According to rev-vdW-DF2, Rh(CH<sub>2</sub>CHCH<sub>2</sub>)(CO)<sub>2</sub>* → Rh(CH<sub>2</sub>CHCH)(CO)<sub>2</sub>* + H* on Rh(211) with 11.2 × 10¹⁴ H atoms/cm² present beforehand (1.07 nm² cell) (remark: this method missed its lab check on clean surfaces' barriers; the layer rearranges into a higher form than its reference, and a lower one may exist; it binds differently on the clean surface) has a coverage-induced shift of the transition-state energy from its clean-surface value, both relative to the gas phase of 1.16 eV.
According to one-shot HSE06 on r²SCAN+rVV10 orbitals and geometries, a free-standing fluorite-type CeO<sub>2</sub> (Fm-3m) nanosheet with (111) faces and 6 cation layers (1×2 cell, bare, doped with 2 Gd for Ce and 1 O vacancy per 102 Å² cell, dopants in the outermost cation layer) (remark: not checked against measurements; one-shot gaps come out too wide in this compound; the k-mesh can miss a band edge; 4f levels left out) has a χ (dopant-side surface) of 2.45 eV, a depth of the conduction band minimum below the vacuum level of the far face of 2.76 eV and a calculated E<sub>gap</sub> (counting any surface states) of 4.37 eV.
At the r²SCAN+rVV10//rev-vdW-DF2 level, the dissociation of adsorbed PH<sub>2</sub> into adsorbed PH and H on Pt(111) (remark: not checked against measurements) shows a reaction energy at infinite separation of the adsorbed species of -0.90 eV.
At the DFT-r2SCAN level, an O atom (bonded to 2 In and 2 Zn; 3.07 Å from the defect) at interstitial H (charge -1; as H on metal; nearest metals Zn at 1.6 Å, In at 1.9 Å, Zn at 2.4 Å, Zn at 3.1 Å and Zn at 3.4 Å) in amorphous InZnO_x (In/Zn = 1/3) (remark: such values missed their lab check; a learned potential made the glass; usually not the lowest form at this charge) shows a C_Q (e²qQ/h) of ¹⁷O of -3.70 MHz and an electric field gradient asymmetry parameter of 0.64.
At the DD-PBE0 on HSE06 geometries level, an Au dopant on a Ga site in 3C-GaP (charge -1, spin 1/2, about Cs symmetry, nucleus: P with 4 Ga at 2.35 to 2.37 Å, 3.84 Å from the atom with the most spin) shows a spin density integrated over the atom's Voronoi cell of 0.018 electrons.
According to DD-PBE0 on HSE06 geometries, a defect pair of a Ba dopant on a Hf site and a Nb dopant on a Hf site in monoclinic HfO<sub>2</sub> (charge 0, spin 1/2, about C1 symmetry, nucleus: Hf with 7 O at 1.97 to 2.46 Å, 2.26 Å from the atom with the most spin) (remark: this charge is never the stable one; the isotropic part lacks core polarization) has a ¹⁷⁷Hf isotropic hyperfine parameter a<sub>iso</sub> of -20.8 MHz and an axial part (A∥ − A<sub>iso</sub>)/2 of the ¹⁷⁷Hf hyperfine tensor of -0.56 MHz.
At the DFT-PBEsol level, polar orthorhombic (Pca21) Hf<sub>0.75</sub>Zr<sub>0.25</sub>O<sub>2</sub> with Ge on 6.25% of the cation sites (stress-free, one quasi-random Hf23Zr7Ge2O64 cell) (remark: not checked against measurements; uncertain, as one strain is very soft) shows a Hill-averaged bulk modulus of 192 GPa and a shear modulus (Voigt–Reuss–Hill average) of 96 GPa.
At the DFT-r2SCAN level, a Fe dopant on a Ti site in Ti<sub>2</sub>CN in I4<sub>1</sub>/amd, tetragonal (an ordered alloy) (remark: not checked against measurements) shows a dissolution energy of Fe with elemental bulk Fe and Ti as reference states of 4.05 eV.
According to DFT-HSE06, interstitial Cu near the interface of SiO2 on Si(001) (model 2) (2.7 Å into the Si from interface 1, bonded to 1 O + 6 Si at charge +1, bonded to 1 O + 1 Si at charge -1) (remark: one site in one model; a metastable level) has an energy of the +1/0 charge transition level above the valence-band maximum of silicon of 1.11 eV, a distance of the (+1/0) trap level below E<sub>C</sub> of Si of 0.02 eV, a thermodynamic transition level ε(+1/0) relative to the valence band maximum of amorphous SiO<sub>2</sub> of 4.87 eV and a (+1/0) charge transition level below the CBM of amorphous SiO<sub>2</sub> of 2.61 eV.
According to DFT-HSE06, a defect pair of an Al dopant on a Si site and an O-site vacancy in HfSiO<sub>4</sub> in I4<sub>1</sub>/amd, tetragonal (charge 0, spin 1/2, about Cs symmetry, nucleus: O with 1 Al at 1.72 Å and 2 Hf at 2.11 to 2.13 Å, 1.72 Å from the atom with the most spin) (remark: the sign means little, as η is near 1) has a ¹⁷O quadrupole coupling constant of -2.52 MHz and an asymmetry parameter η of 0.93.
According to DFT-HSE06, oxygen-deficient, lanthanum-doped HfO<sub>2</sub> in the polar Pca21 structure (compensating vacancies on 1.56% of O sites, dopants on 6.25% of cation sites and filling adjacent cation layers one by one along the c axis) (stress-free, Hf30La2O63 cell, single domain, axis 1 the long one and 3 along the polarization as counted from fluorite) (remark: not checked against measurements) has a 33 component of the piezoelectric stress tensor e of -1.44 C/m², a 31 component of the piezoelectric stress tensor e of -1.96 C/m², a 32 component of the piezoelectric stress tensor e of -1.51 C/m², a 15 component of the piezoelectric stress tensor e of -0.33 C/m² and a 24 component of the piezoelectric stress tensor e of 0.52 C/m².
According to harmonic transition-state theory on rev-vdW-DF2, the reaction Al(CH3)3* → Al(CH3)2* + CH3* on Al-terminated Al3Ta(110) precovered with 5.7 I per nm² (1.4 nm² cell) (remark: this method missed its lab check on clean surfaces' barriers; the layer rearranges into a higher form than its reference, and a lower one may exist; it may split as it lands; only an estimate, as no saddle converged) has a log10 k<sub>f</sub>(200 °C) in s⁻¹ of 8.6, a log10 k<sub>f</sub>(300 °C) in s⁻¹ of 9.3 and a log10 k<sub>f</sub>(400 °C) in s⁻¹ of 9.9.